Calculated properties

The reaction O-HfBr3* + H2O → O-HfBr2(OH)* + HBr (co-reactant's ligand exchange; following O-H* + HfBr4 → O-HfBr3* + HBr; the grafted Hf is bonded to two O and one OH of the surface) on hydroxylated monoclinic HfO2(-111) surface with terminal and bridging OH densities of 2.3 and 2.3 nm⁻², respectively (1.31 nm² cell) was studied in RPBE//r2SCAN+rVV10 (remark: not checked against measurements), where its adsorption energy before reaction (negative if bound) equals -0.98 eV. Within r2SCAN + Landauer transport, the sigma-3 asymmetric tilt grain boundary (77-5)/(-1 -1 11) with tilt axis [1-10] in fcc Ir (remark: this method missed its lab check; may not be converged) is found to have a specific resistance of 0.487 fΩ m², a mean electron reflection probability (incident from the (77-5) grain) of 47.4 %, a mean electron reflection probability (incident from the (-1 -1 11) grain) of 50.4 % and a Landauer conductance per area of 1.004 ×10¹⁵ S/m². Within LDA + Landauer transport, the bcc Mo(110) / 9 atomic planes of O-terminated monoclinic MoO2(010) / bcc W(110) junction (listed from the bottom up, matched at 12:3:12 surface cells, strained by up to 3.8%, each crystal's close-packed rows turned from the last one's by 12° then 12°) (remark: the same calculation in r2SCAN missed its lab check on sharp joins of pure metals; an idealized interface; a layer is distorted or partly rebuilt; its magnetic state is unsure; a lower structure may exist) is found to have a specific resistance of 3.79 fΩ m², a mean electron reflection probability (incident from the lower Mo) of 82.8 %, a mean electron reflection probability (incident from the upper W) of 77.5 % and a Landauer conductance per area of 0.2118 ×10¹⁵ S/m². Within ωB97M(2)//PBE0-D3(BJ), the gas-phase reaction RuOF3 → RuF3 + O (remark: not checked against measurements) is found to have a reaction enthalpy at 298 K of 424.3 kJ/mol. the gas-phase reaction [Re(CO)5]2 → 2 Re(CO)5 was studied in CCSD(T)//PBE0-D3(BJ) (remark: not checked against measurements; the dimer is a loose pair), where its dissociation enthalpy at 298 K equals 258.2 kJ/mol. Within hybrid DFT (HSE06), H interstitial in amorphous InGaZnO4 (mean over 3 sites with 1 Ga around the site) (remark: a learned potential made the glass; not checked against measurements; in r2SCAN it would probably ionise first at some sites) is found to have a lowest single-hop barrier (charge -1, H moves among the metals) of 0.69 eV. Within scalar-relativistic r2SCAN, an isolated pair of neutral P and Pb atoms (lowest electronic state found, positive if the Pb end is positive) is found to have a dipole moment (0.3 Å apart) of 1.00 D, a dipole moment (0.35 Å apart) of 2.01 D, a dipole moment (0.4 Å apart) of 2.64 D, a dipole moment (0.45 Å apart) of 1.11 D, a dipole moment (0.5 Å apart) of -1.05 D and a dipole moment (0.6 Å apart) of 0.60 D. Ag_4 cluster supported on a WSe2 monolayer (unreacted with the surface) was studied in DFT (PBEsol) (remark: the same calculation in r2SCAN+rVV10 missed its lab check; the flat form may be barely stable, or a saddle), where its energy of the heaped or upright form less the flat-lying form equals -0.19 eV. Within DFT (r2SCAN), the hcp Ru(0001) / 7.3 O atoms per nm² / CsCl-type NiAl(110) junction (listed from the bottom up, matched at 13:7 surface cells, strained by up to 1.1%, close-packed rows parallel) (remark: an idealized interface; a lower structure may exist) is found to have a net Bader charge per area of the O of -12.6 e/nm². Within ωB97M-V//ωB97X-D3(BJ), gaseous GaH3(SMe2) (name: (dimethyl sulfide)trihydridogallium) (remark: not checked against measurements; the ion is at best metastable) is found to have an anion vertical detachment energy (the anion is in loosely held pieces) of 1.11 eV. an isolated pair of neutral Te and Pt atoms (lowest electronic state found, relative to the separate atoms) was studied in scalar-relativistic PBE0 (remark: not checked against measurements; lacks spin-orbit coupling, which matters here), where its interaction energy (2 Å apart) equals -1.371 eV and its interaction energy (2.2 Å apart) equals -3.273 eV. Within RPBE//rev-vdW-DF2, Ir(C2H4)2(ads) on IrSi(011) (b < a < c setting) with outermost Si layer (remark: the same calculation in rev-vdW-DF2 missed its lab check) is found to have a formation energy (against Ir(s), CH4(g) and H2(g)) of 3.88 eV. Within DFT (r2SCAN), O vacancy with 2 added H atoms near the amorphous Al2O3/amorphous InGaZnO4 interface (2.4 Å into the amorphous InGaZnO4 from interface 1) (remark: one site in one model; a nearby site is lower; a lower state of another sort isn't counted; a lower structure may be missing; includes a wider rearrangement of the stack; not checked against measurements) is found to have a binding energy (positive if bound) relative to 2 separate atoms of interstitial H 4.7 Å into the amorphous InGaZnO4 (Fermi level at the CBM of amorphous InGaZnO4) of -0.60 eV. Within PBEsol on HSE06 geometries, the point defect Cu_Zr in monoclinic zirconium dioxide (space group No. 14) (charge -2, spin 1/2, about C1 symmetry, nucleus: Cu with 4 O at 1.91 to 2.10 Å, part of the defect and with the most spin) (remark: transition-metal guests' couplings missed their lab check; the orbital term is left out, and may be large) is found to have an axial ⁶³Cu hyperfine coupling b (A∥ = a + 2b) of -225 MHz. tetragonal Hf0.5Zr0.5O2:Gd,Ta (P42/nmc, 3.12% Gd and 3.12% Ta relative to all cations) (stress-free, one quasi-random Hf15Zr15GdTaO64 cell) was studied in r2SCAN+rVV10, where its effective coordination number of Ta equals 4.6, its mean bond length of Ta equals 1.948 Å, its effective coordination number of O equals 3.3 and its mean bond length of O equals 2.142 Å. one Ge solute atom at a substitutional site 4.0 Å under the FM Ni(111) surface was studied in RPBE on rescaled rev-vdW-DF2 geometries (remark: the same calculation in rev-vdW-DF2 missed its lab check on pure metals), where its substitution energy (Ge taken from solid Ge, Ni returned to ferromagnetic solid Ni) equals -0.74 eV. SiH* → H* + Si* on Ru(0001) was studied in r2SCAN+rVV10//rev-vdW-DF2 (remark: the same calculation in rev-vdW-DF2 missed its lab check), where its activation barrier from the adsorbed reactant equals 0.11 eV. Within r2SCAN+rVV10, the reaction N-H* + Si2Cl6 → N-Si(SiCl3)Cl2* + HCl (first ligand exchange; SiCl3 = trichlorosilyl) on α-cristobalite SiO2(101) with 4.9 NH2 per nm² (1.63 nm² cell) (remark: this method missed its lab check on barriers; a higher saddle may lie on the way; the surface is metastable, as it has a lower form) is found to have an activation barrier (from the adsorbed state) of 0.38 eV, a transition-state energy (relative to the separated reactants) of -0.54 eV, a reverse barrier (from the adsorbed products) of 0.25 eV and an overall barrier (largest rise from any state to a later one, desorption included) of 0.69 eV. The reaction SiHCl3(g) → SiCl3* + H* (dissociative adsorption) at the two atoms of one dimer (bare Si and bare Si) on clean Si(001)-(2×1) surface (2.36 nm² cell) was studied in transition-state theory on RPBE//r2SCAN+rVV10 (remark: r2SCAN+rVV10 missed its lab check on barriers), where its log10 of the rate of crossing the barrier in s⁻¹ (from the gas at 1 Torr, per free site, 400 °C) equals -3.7, its log10 of the rate of crossing the barrier in s⁻¹ (from the gas at 1 Torr, per free site, 600 °C) equals -2.5, its log10 of the rate of crossing the barrier in s⁻¹ (from the gas at 1 Torr, per free site, 800 °C) equals -1.7 and its log10 of the rate of crossing the barrier in s⁻¹ (from the gas at 1 Torr, per free site, 1000 °C) equals -1.1. Within PBE0-D3(BJ), the gas-phase reaction CrF2 → CrF + F is found to have a Cr-F distance to the leaving ligand in the reactant of 1.765 Å, a total Wiberg-Mayer bond order to the leaving ligand of 0.67, a relaxed force constant of the bond that breaks of 386 N/m, a Bader charge on the leaving ligand in the reactant of -0.71 e and an electronic dissociation energy to unrelaxed fragments of 486 kJ/mol. Within DFT (LDA), wurtzite-type ZnO with magnesium substituted on 66.7% of the cation sites (stress-free, one quasi-random Mg32Zn16O48 cell) (remark: the same calculation in HSE06 missed its lab check) is found to have a computed band gap (counting any defect levels) of 2.44 eV. polar Pca2₁ Hf0.5Zr0.5O2 containing Mg on 3.12% of cation sites together with compensating O-site vacancies on 1.56% of O sites (clamped to the polar phase's (111) plane at +3% biaxial strain, in its own lowest orientation, one quasi-random Zr16Hf15MgO63 cell) was studied in r2SCAN+rVV10, where its volume per cation site equals 34.62 Å³ and its mean in-plane stress (positive if tensile) equals 8.8 GPa. Within r2SCAN+rVV10, wurtzite GaN with Er on 33.3% of the cation sites (stress-free, one quasi-random Ga32Er16N48 cell) (remark: not checked against measurements) is found to have a lattice constant a of 3.383 Å and a lattice constant c of 5.287 Å. [B(C2H3O2)(OH)3]⁻(aq) (tetrahedral, singlet, ligand bound by 1 carboxyl O; ligand, in any protonation state: acetate) was studied in B3LYP-D4/C-PCM with no outer waters, where its highest harmonic wavenumber equals 3834 cm-1.